the gas-phase dissociation InMe2(SH) → InMe2 + SH was studied in PBE0-D3(BJ)//ωB97X-D3(BJ) (remark: not checked against measurements), where its bond dissociation energy at 0 K equals 3.36 eV. The reaction SiH2Cl2(g) → SiHCl2* + H* (dissociative adsorption; SiHCl2 goes to the Ge atom and H to the Si atom) at the two atoms of one dimer (bare Si and bare Ge) on otherwise hydrogen-covered silicon (001)-(2×1) surface (periodic surface cell, 2.36 nm²) was studied in r²SCAN+rVV10, where its zero-point correction to the activation barrier (from the adsorbed state) equals -0.02 eV, its zero-point correction to the transition-state energy (relative to the separated reactants) equals -0.01 eV, its zero-point correction to the adsorption energy before reaction equals 0.01 eV and its zero-point correction to the reaction energy (from the separated reactants to the product) equals 0.02 eV. an additional F atom in a-TiSi (single cell, lowest-energy site, Ti neighbors at 1.98, 2.12, 2.20 and 2.26 Å, no ZPE) was studied in RPBE on rescaled r²SCAN geometries (remark: not checked against measurements; a most stable site has a host atom moved to another place, and a lower one may have been missed; a learned potential made the glass), where its solution energy at the most stable site (per atom, from F2 gas) equals -2.53 eV. Cu3Au-type Pt$_{3}$Zr (structure optimized with r2SCAN) was studied in r²SCAN+SOC + Boltzmann transport with a constant relaxation time (remark: the same calculation in r2SCAN missed its lab check on Hall coefficients for a constant mean free path; the mean Hall coefficient's sign depends on the scattering that is assumed), where its ordinary weak-field Hall coefficient at 295 K (negative if electron-like) equals 28.2 ×10⁻¹⁰ m³/C. Within HSE06, nitrogen substituting for oxygen in amorphous indium gallium zinc oxide (In:Ga:Zn = 4:2:3) (O site coordinated by one Ga (1.82 Å), two Zn (1.97, 2.02 Å) and one In (2.26 Å) in the pristine host) (remark: a learned potential made the glass; not checked against measurements, and a related check on crystals missed; one site in one model) is found to have a reaction energy of filling the O vacancy (negative if favourable) (from ½N2, charge 0 when empty and -1 when filled, Fermi level at the conduction band minimum) of 0.50 eV and a reaction energy of filling the O vacancy (negative if favourable) (from ½N2, charge +2 when empty and -1 when filled, Fermi level at the conduction band minimum) of 0.98 eV. Within scalar-relativistic ωB97M-V, the phosphorus–zinc neutral-atom pair in isolation (lowest state found, E(AB) − E(A) − E(B)) (remark: not checked against measurements) is found to have an interaction energy (1.1 Å apart) of 41.48 eV, an interaction energy (1.2 Å apart) of 27.36 eV, an interaction energy (1.3 Å apart) of 17.96 eV, an interaction energy (1.4 Å apart) of 11.59 eV, an interaction energy (1.5 Å apart) of 7.273 eV and an interaction energy (1.6 Å apart) of 4.382 eV. Within PBEsol, $\mathrm{F_{i}}$ migration in diamond-cubic Ge (Fd-3m) (path: the lowest for long-range travel, charge -1) is found to have a migration barrier of 0.59 eV. Within r²SCAN+rVV10, ferroelectric orthorhombic (Pca2_1) Hf$_{0.25}$Zr$_{0.75}$O$_{2}$ with 4.69% uncompensated oxygen vacancies (per O site) (no applied stress, one SQS realization with cell contents Zr$_{24}$Hf$_{8}$O$_{61}$) (remark: not checked against measurements) is found to have a Hill bulk modulus of 200 GPa and a Hill shear modulus of 107 GPa. Within r²SCAN ΔSCF on HSE06 geometries, a Hf atom (bonded to 7 O at 2.04 to 2.38 Å; 2.9 Å from the defect's centre; 3.2 Å into the amorphous HfO2 from the interface) at an O vacancy (charge +2; 1.7 Å into the amorphous HfO2 from the interface) in a stack of amorphous Al$_{2}$O$_{3}$ with an amorphous HfO$_{2}$ overlayer (remark: atoms' shifts narrowly missed their lab check; one small model of the interface; includes a wider rearrangement of the stack; the frozen core made Hf's shifts 21% too large in test molecules) is found to have a core-level Hf 4f binding-energy shift (relative to the mean line inside the amorphous HfO2 without the defect) of 0.66 eV. A Cl atom (bonded to B; accepting an H bond from O; one of 3 alike) of intact adsorbed BCl3 on amorphous Al$_{2}$O$_{3}$ surface at a coverage of 7.2 OH per nm² (θ = 0.90 nm⁻²) was studied in HSE06 ΔSCF on r²SCAN+rVV10 geometries (remark: not checked against measurements; one small patch, and a learned potential made the glass; the surface is metastable, as it has a lower form; a bond of the surface opens), where its core-level Cl 2p3/2 binding-energy shift (relative to Cl bonded to B in gaseous BCl3) equals -2.71 eV. Within rev-vdW-DF2, the reaction MoO2(C2H4)Cl* → MoO2Cl* + C2H4* on Mo(110) (remark: this method missed its lab check) is found to have an activation barrier from the adsorbed reactant of 0.85 eV. a Si dangling bond (backed by three Si) near the interface of HfO2/SiO2 on Si(001) (model 2) (0.8 Å into the Si from interface 1, the upper (001) face of Si against SiO2) was studied in HSE06 (remark: one site in one model; this method missed its lab check), where its isotropic Si-29 hyperfine coupling of the atom with the most spin (charge state 0) equals -264.2 MHz. one Ir atom on free-standing monolayer 1H-MoTe2 with one Te vacancy in the upper face was studied in HSE06+rVV10 on r²SCAN+rVV10 geometries (remark: not checked against measurements), where its barrier to pass through the sheet from where it lands (from above) equals 3.29 eV and its barrier to pass through the sheet from where it lands (from below) equals 0.08 eV. Within PBEsol on HSE06 geometries, a Cu atom occupying a Si lattice site (CuSi) in sinoite (Si$_{2}$N$_{2}$O) (charge +1, spin 2, about C1 symmetry, nucleus: Cu with 1 O at 1.78 Å and 3 N at 1.85 to 1.97 Å, part of the defect and with the most spin) (remark: transition-metal guests' couplings missed their lab check; the orbital term is left out, and may be large) is found to have an axial ⁶³Cu hyperfine coupling b (A∥ = a + 2b) of -20.0 MHz. An O atom (bonded to 3 In; 3.95 Å from the defect) at interstitial H (charge +1; as a hydroxyl; nearest metals Zn at 2.5 Å, In at 2.7 Å, Ga at 3.2 Å, Ga at 3.4 Å and Zn at 3.5 Å) in low-density amorphous InGaZnO$_{4}$ (5.24 g/cm³) was studied in r²SCAN (remark: such values missed their lab check; a learned potential made the glass), where its quadrupole coupling C_Q of ¹⁷O equals 4.71 MHz and its field-gradient asymmetry η equals 0.61. Within r²SCAN+rVV10 with PBEsol's Born charges and ε∞, perovskite SrTiO3 ((110) film clamped to the lattice of LaNiO3, space group Imm2, pseudocubic axes a ≤ b, single domain at 0 K and fixed strain) (remark: this method missed its lab check; a very soft mode makes the permittivity uncertain normal to the film; functionals disagree over twofold along one direction; functionals disagree on whether it's polar; the cell is polar, so this may be a frozen ferroelectric's response; omits the quantum motion that keeps real SrTiO3 non-polar) is found to have a mean static permittivity of 640, a static permittivity normal to the film of 1400, a static permittivity along a of 900, a static permittivity along b of 920 and a static permittivity along c of 97.6. A surface Ru atom (bonded to H, 6 Al and 4 Ru; level with the adsorbate-free surface's top heavy atom) beside intact adsorbed AlEt3 on bare RuAl(110) surface (θ = 1.00 nm⁻²) was studied in r²SCAN ΔSCF on r²SCAN+rVV10 geometries (remark: its lab check passed, but had no case like this; its calibration, in a metal, may not carry over), where its core-level Ru 3d5/2 binding energy (from the Fermi level, calibrated to one measured line) equals 278.64 eV. Within r²SCAN, the Σ53 (6-41)[11-2] symmetric tilt grain boundary in fcc Ir (remark: this method missed its lab check) is found to have a grain boundary energy of 1.834 J/m² and an excess volume per area of 0.37 Å. the tetragonal (P42/nmc) phase of Hf$_{0.5}$Zr$_{0.5}$O$_{2}$ doped with Sr on 6.25% of cation sites, with 3.12% of the O sites vacant for charge compensation (Hf$_{15}$Zr$_{15}$Sr$_{2}$O$_{62}$ SQS supercell, one configuration, matched to the polar phase's (001) plane at 0% biaxial strain, own lowest-energy orientation) was studied in r²SCAN+rVV10 (remark: the tetragonal cell is distorted, and is tetragonal only on average), where its mean Bader charge of Sr equals 1.60 e, its mean Bader charge of Hf equals 2.72 e, its mean Bader charge of Zr equals 2.69 e and its mean Bader charge of O equals -1.36 e. A Zn atom (neighbours O at 1.88, 1.91 and 1.96 Å; nearest metal Zn at 2.99 Å; 2.03 Å from the defect) at an O vacancy (charge +1; the missing O was bonded to 1 Ga and 2 Zn; nearest metals Ga at 1.7 Å, Zn at 1.9 Å, Zn at 2.0 Å, Ga at 3.1 Å and Zn at 3.2 Å) in amorphous Ga-Zn mixed oxide with a molar Ga-to-Zn ratio of 1:5 was studied in r²SCAN (remark: not checked against measurements; a learned potential made the glass; the isotropic part lacks core polarization; this form is never the stable one in HSE06), where its isotropic ⁶⁷Zn hyperfine coupling equals 8.9 MHz, its principal ⁶⁷Zn hyperfine value (smallest in size) equals 3.1 MHz, its principal ⁶⁷Zn hyperfine value (middle in size) equals 5.9 MHz and its principal ⁶⁷Zn hyperfine value (largest in size) equals 17.8 MHz. Within ωB97M-V//ωB97X-D3(BJ), the gas-phase ion-pair formation e⁻ + ZnEt2(NMe3) → ZnEt(NMe3)⁺ + C2H5⁻ + e⁻ (remark: not checked against measurements) is found to have a thermochemical threshold energy at 0 K of 7.80 eV. the surface reaction CH$_{3}$N(CH$_{3}$)CHC_ads → N(CH$_{3}$)$_{2}$_ads + CHC_ads at the Al/Ni-terminated (110) surface of NiAl was studied in rev-vdW-DF2 (remark: not checked against measurements), where its reaction energy (each species adsorbed separately) equals 0.55 eV. surface decomposition of CCCHCCF* to CCCHCC* + F* on the Al termination of θ-CuAl$_{2}$(001) was studied in rev-vdW-DF2 (remark: not checked against measurements), where its reaction energy (each species adsorbed separately) equals -1.38 eV. Within ωB97M-V/SMD//B3LYP-D4 with no outer waters, the reaction of [RuOF$_{4}$(H$_{2}$O)] with HF in water to give [RuOF$_{4}$(HF)] and H$_{2}$O (remark: not checked against measurements, and ωB97M-V/SMD's mean absolute error on binding constants is 8.1 log units) is found to have a log10 of the equilibrium constant at 25 °C of -9.0 and a standard Gibbs energy of reaction at 25 °C of 51.1 kJ/mol.